{"compound": "Rh5Cd", "space_group": "P4/mmm", "system": "uniaxial ε_[110] = +2.4%, ε⊥ = 0", "method": "HSEsol", "density of states within about 0.2 eV of the Fermi energy [states/eV per atom]": 0.874, "energy difference ΔE with respect to the unstrained lattice [meV atom⁻¹]": 9.139, "uniaxial stress (tension positive) [GPa]": 8.599}
{"compound": "RbMgSbCl6", "space_group": "P312", "method": "AM05", "electron band mass [m_e]": 1.35}
{"compound": "CuGa3Bi2Se2", "space_group": "P-4m2", "method": "DFT (LDA)", "K0 [GPa]": 57}
{"compound": "CdHg2In3Sb3Te3", "space_group": "Cm", "method": "MACE-MPA-0 (machine-learned potential)", "volume [A^3/atom]": 36.5}